formula & symmetry & system & functional & remark & result \\
\hline
Sr$_2$FeNiO$_6$ & P4/mmm & +3.38% shear deformation between [001] and [100] & DFT-PBE & - & density of states N(E) averaged over approximately E$_F$ ± 0.2 eV 0.611 states/eV per atom; maximum local spin moment 2.673 μB; total energy per atom referenced to zero strain 3.629 meV atom⁻¹; shear component of the stress tensor 3.047 GPa \\
MnS$_2$ & Pa-3 & in the unit cell of MnSe$_2$ & DFT-PBEsol & doubtful & density of states N(E) averaged over approximately E$_F$ ± 0.4 eV 0.855 states/eV per atom \\
TiMo$_3$S$_6$Se$_2$ & - & 2D sheet & hybrid DFT (HSE06) & doubtful: the step to a band edge, which was taken from another method's bands, may not hold here & electron affinity 5.74 eV \\
BaCaTi$_2$O$_6$ & P4/mmm & - & DFT-PBEsol & - & ρ 5.105 g/cc; mean nearest-neighbor separation 2.100 Å; lattice constant a 3.919 Å; c-axis length 7.819 Å; average distance from the Ca site to its 12 nearest neighbors 2.720 Å \\
ordered W$_{0.5}$Mo$_{0.5}$S$_2$ & - & 2D sheet, strained -1.5% along both in-plane axes & SevenNet-l3i5 (machine-learned potential) & - & total energy per atom referenced to zero strain 7.215 meV atom⁻¹; mean in-plane 2D stress (positive = tensile) -2.708 N/m \\
ordered In$_{0.5}$Ga$_{0.5}$S & P6$_3$mc & +1.5% isotropic strain within the (0001) plane & r2SCAN+D3(BJ) & - & ε$_{zz}$ (z normal to the (0001) plane) -0.902 % \\
HfZrCN & P2$_1$/m & +1.12% shear deformation between [100] and [010] & DFT-PBEsol & - & mean nearest-neighbor separation 2.273 Å; minimum first-shell coordination distance d$_{min}$ of N 2.267 Å; first-shell N bond distance (max.) 2.330 Å \\
LiCu2Zn & P4/mmm & - & optB86b-vdW & - & heat of formation -0.10 eV/atom \\
Sn$_4$CuAu$_3$ & P-3m1 & -1% isotropic strain within the (0001) plane & DFT-PBE & - & computed E$_g$ 0.00 eV \\
Mn$_5$FeSn$_2$ & Amm2 & +1.2% isotropic strain within the (010) plane & PET-OMat-S (machine-learned potential) & - & total energy per atom referenced to zero strain 2.756 meV atom⁻¹; half-trace of the in-plane stress tensor (compression negative) 2.567 GPa \\
WSnMo$_2$S$_8$ & P-6m2 & - & rev-vdW-DF2 & - & cell volume per atom 18.9 Å^3/atom \\
Tl$_2$InI$_3$ & Cmmm & external pressure of 3 GPa & HSE06@PBE & - & computed E$_g$ 0.75 eV \\